Computed values

Within r²SCAN, Al₂Se₂Te (I4₁md) (ε_[100] = -1.5%, uniaxial) is found to have an average volume per atom of 29 Å³/atom.
Cs₃KAuCl₃ (P4/mmm) was studied in HSE, where its average volume per atom equals 43 Å³/atom.
Within optB88-vdW, MoSeTe (Pm) is found to have an average volume per atom of 25 Å³/atom.
Within EAM (force field), Ta₅W (P3̄m1) (pressure: 16 GPa) is found to have an average volume per atom of 16 Å³/atom.
Within HSE, Pb₂C (I4̄m2) is found to have an average volume per atom of 25 Å³/atom.
vacancy-ordered double perovskite cesium hexabromohafnate (Fm3̄m) was studied in GGA-PBEsol, where its average volume per atom equals 35 Å³/atom.
Within GGA-PBEsol, Ta₃W₅ (Im3̄m) is found to have an average volume per atom of 16 Å³/atom.
ZrTa₂N (P4/nmm) was studied in MS-B86bl, where its average volume per atom equals 15 Å³/atom.
Within r²SCAN+rVV10, Mn2IrGe (P4/mmm) is found to have an average volume per atom of 14 Å³/atom.
TiTa₂W (Immm) was studied in EAM (force field), where its average volume per atom equals 17 Å³/atom.
Within DFT-LDA, SrCaNCl (R3̄m) is found to have an average volume per atom of 20 Å³/atom.
MgHg₃S₂Se₂ (R3m) was studied in SG4, where its average volume per atom equals 26 Å³/atom.